Calculated properties

Q: What does r2SCAN+rVV10 give for planar-constrained hexagonal h-AlN with 25% of the cations replaced by Lu (fully relaxed, single Al<sub>36</sub>Lu<sub>12</sub>N<sub>48</sub> SQS) (remark: not checked against measurements)?
A: The a lattice parameter is 3.432 angstrom and the lattice parameter c is 4.378 angstrom.

Task: estimate the optB88-vdW//rev-vdW-DF2 result for Co23B6 in Fm-3m (remark: a lower electronic state may exist; only collinear orders in a small cell were searched).
Answer: total magnetic moment per formula unit 27.71 Bohr magnetons and highest magnetic moment on any atom 1.89 Bohr magnetons

Q: What does rev-vdW-DF2 give for the reaction SiHCl<sub>3</sub>(a) → SiCl<sub>3</sub>(a) + H(a) on PtSi(011), Si termination, b < a < c axis convention (remark: this method missed its lab check)?
A: The forward activation barrier from the adsorbed reactant is 0.31 eV and the transition-state energy relative to the gas-phase reactant is -0.07 eV.

Q: What does a collision-limit estimate on r2SCAN-D4//PBE0-D3(BJ) give for the gas-phase reaction [ZnHCl]2 → 2 ZnHCl (remark: not checked against measurements)?
A: The upper bound on log10(k∞/s⁻¹) at 200 °C is 7.6, the upper bound on log10(k∞/s⁻¹) at 300 °C is 9.1 and the upper bound on log10(k∞/s⁻¹) at 400 °C is 10.2.

Task: estimate the CCSD(T)//ωB97X-D3(BJ) result for the gas-phase dissociative electron attachment e⁻ + InMe2(NCO) → InMe2⁻ + NCO (remark: not checked against measurements).
Answer: thermochemical threshold at 0 K 2.92 eV

Task: estimate the transition-state theory on RPBE//r2SCAN+rVV10 result for the reaction O-Zr(NMe2)3* + H2O → O-Zr(NMe2)2(OH)* + HNMe2 (co-reactant's ligand exchange; following O-H* + Zr(NMe2)4 → O-Zr(NMe2)3* + HNMe2; the grafted Zr is bonded to one O and one OH of the surface) on amorphous InGaZnO<sub>4</sub> with 6.9 OH/nm² (cell cross-section 1.16 nm² parallel to the surface) (remark: r2SCAN+rVV10 missed its lab check on barriers; a higher saddle may lie on the way; a lower path may exist; one patch of a glass that a learned potential made).
Answer: log₁₀ of the first-order rate constant for reaction from the adsorbed state, in s⁻¹, at 400 °C 7.8

Task: estimate the PBEsol ΔSCF on r2SCAN geometries result for an added Cl atom (bonded to 1 Ti at 2.43 Å and 1 Hf at 2.64 Å with an angle of 119°; 2.3 Å into the amorphous HfO2 from the electrode's outer plane) at interstitial Cl (2.3 Å into the amorphous HfO2 from the electrode's outer plane) in a stack of TiN(001)/amorphous HfO<sub>2</sub>/TiN(001) with an excess of 5.2 O atoms nm⁻² (remark: atoms' shifts narrowly missed their lab check; one small model of the interface; the stack has a lower, rebuilt form; includes a wider rearrangement of the stack; the oxide's binding energies are probably too high).
Answer: binding energy of the chlorine 2p3/2 core level from the Fermi energy, calibrated using one experimental line 198.22 eV

Q: What does transition-state theory on HSE06-D3(BJ)//r2SCAN+rVV10 with a ωB97M-V cluster correction give for the etch step (*Si)3Si(CH3) + HCl(g) → (*Si)2SiCl(CH3) + *SiH (HCl breaking the Si-Si back bond) on Si(111), with one CH3 on each top Si atom (1.15 nm² cell) (remark: r2SCAN+rVV10 missed its lab check on barriers)?
A: The decadic logarithm of the barrier-crossing frequency per vacant site in s⁻¹ from the gas at 1 Torr and 25 °C is -33.8, the decadic logarithm of the barrier-crossing frequency per vacant site in s⁻¹ from the gas at 1 Torr and 250 °C is -18.3, the decadic logarithm of the barrier-crossing frequency per vacant site in s⁻¹ from the gas at 1 Torr and 600 °C is -9.9 and the base-10 logarithm of the first-order rate constant in s⁻¹ for reaction of the adsorbed reactant at 25 °C is -26.7.

Q: What does r2SCAN+rVV10 give for SOCl2 adsorbed on bare NiAl(110) (coverage 1.08 per nm², intact) (remark: at best metastable, as a reacted form is lower in r2SCAN+rVV10)?
A: The shortest adsorbate–surface S–Al distance is 2.92 angstrom, the largest change in S-Cl bond length on adsorption is 0.009 angstrom and the largest change in S-O bond length on adsorption is 0.001 angstrom.

Task: estimate the PBEsol on r2SCAN+rVV10 geometries result for TiO<sub>2</sub> in the rutile structure ((111) epi film at 50% of full lattice-matching strain to WO<sub>2</sub>, sp. gr. C2/c, ideal rutile coordinates with a ≤ b) (remark: this method missed its lab check).
Answer: optical dielectric constant along the a axis 6.79, optical dielectric constant along the b axis 6.79 and high-frequency dielectric constant along c 8.50

Q: What does DFT (LDA) give for Ce-doped orthorhombic Pbcn HfO<sub>2</sub> with 6.25% of cation sites doped (polar-phase (001) in-plane lattice, ε<sub>∥</sub> = -3%, this phase in its lowest-energy epitaxial orientation, single quasirandom Hf<sub>30</sub>Ce<sub>2</sub>O<sub>64</sub> supercell) (remark: not checked against measurements)?
A: The total energy relative to the ferroelectric orthorhombic (Pca2_1) film is 55.4 meV per formula unit.

Task: estimate the optB88-vdW//r2SCAN+rVV10 result for the reaction Ru(EtCp)2 → C14H17Ru* + H* (by C-H scission; Ru(EtCp)2 = bis(ethylcyclopentadienyl)ruthenium) at a full inhibitor layer of diethyl sulfide (bound by Et2S → C2H5S* + C2H5*; 2.5 per nm²), less one molecule per cell, on pristine Ru(0001) (cell footprint 1.57 nm²) (remark: not checked against measurements; an unconfirmed saddle; the inhibitors move aside, over an unknown barrier).
Answer: ΔE<sub>TS</sub> (vs. separated reactants) -0.16 eV, activation barrier relative to the adsorbed state 0.70 eV and transition-state energy difference between the inhibited and uninhibited surfaces (inhibited − uninhibited, each at its best site) 1.51 eV